r²SCAN+rVV10 with HSE06 band edges gives BaF2(110) deposited on InP(110) a valence offset (film less substrate) of -5.31 eV and a conduction offset (film less substrate) of 2.14 eV. r²SCAN+rVV10 with HSE06 band edges gives AlInP2(100) [zincblende (110)] deposited on LaCuOSe(102) a valence offset (film less substrate) of -0.25 eV and a conduction offset (film less substrate) of -0.69 eV. r²SCAN+rVV10 with HSE06 band edges gives F-43m ZnSe(110) on Pna21 MgGeN2(010) a valence offset (film less substrate) of 0.95 eV and a conduction offset (film less substrate) of -0.88 eV. r²SCAN+rVV10 with HSE06 band edges gives TiPtGe(100) deposited on NaBr(100) a valence offset (film less substrate) of 3.90 eV and a conduction offset (film less substrate) of 0.07 eV.